Computed values

HSE06 ΔSCF on r2SCAN+rVV10 geometries predicts that a Si atom (in F2Si; bonded to 2 F, and to 2 O of the surface) of the adsorbed product of the step O-H* + O-SiF3* → (O)2SiF2* + HF (earlier: SiF4 binds at O-H and loses F as HF) on a-SiO₂ functionalized with OH at 4.1 groups/nm² (surface coverage 0.69 nm⁻²) (remark: not checked against measurements; one small patch, and a learned potential made the glass; the surface is metastable, as it has a lower form; the product may have lower forms) has a Si 2p3/2 chemical shift referenced to the silicon atom bonded to 4 F in the free SiF₄ molecule of -1.82 eV.
r2SCAN ΔSCF on r2SCAN+rVV10 geometries predicts that a Si atom (bonded to 4 H, and to 2 Cu of the surface) of intact adsorbed SiH4 on Cu(100) (clean surface) (surface coverage 0.99 nm⁻²) (remark: not checked against measurements; at best metastable, as a reacted form is lower) has a shift in Si 2p3/2 core ionisation energy (binding energy plus adsorbate-free surface work function) relative to silicon attached to 4 H in SiH₄ gas of -2.40 eV, a Si 2p3/2 binding-energy shift excluding final-state relaxation, with the pre-adsorption surface work function added (reference: Si bonded to 4 H in gas-phase SiH₄) of 1.11 eV and a final-state (FS) term of the Si 2p3/2 CLS (ref. Si bound to 4 H in SiH₄ gas, adsorbate-free surface WF added) of -3.51 eV.
PBEsol ΔSCF on r2SCAN+rVV10 geometries gives a Si atom (in Cl2H3N2Si; bonded to N and 2 Cl, and to N of the surface) of the adsorbed product of the step N-SiCl3* + N2H4 → N-SiCl2(NHNH2)* + HCl (earlier: SiCl4 binds at N-H and loses Cl as HCl) on (0001)-oriented β-Si₃N₄ with surface concentrations of 6.0 × 10¹⁴ NH₂/cm² and 6.0 × 10¹⁴ NH/cm² (surface coverage 0.67 nm⁻²) (remark: not checked against measurements; the product may have lower forms) a Si 2p3/2 chemical shift referenced to the silicon atom bonded to 4 Cl in the free SiCl₄ molecule of -3.46 eV.
r2SCAN ΔSCF on r2SCAN+rVV10 geometries gives a Si atom (bonded to 3 H and Si) of intact adsorbed Si2H6 on clean monoclinic HfO₂(001) slab (surface coverage 0.95 nm⁻²) (remark: not checked against measurements; the surface is metastable, as it has a lower form; at best metastable, as a reacted form is lower; a bond of the surface opens) a Si 2p3/2 binding energy minus that of Si bonded to 3 H and Si in gaseous Si₂H₆ of -0.45 eV, a Si 2p3/2 chemical shift in the initial-state approximation, referenced to silicon bonded to 3 H and one Si in the free Si₂H₆ molecule of 0.68 eV and a final-state contribution to the Si 2p3/2 core-level shift relative to Si bonded to 3 H and Si in gas-phase Si₂H₆ of -1.13 eV.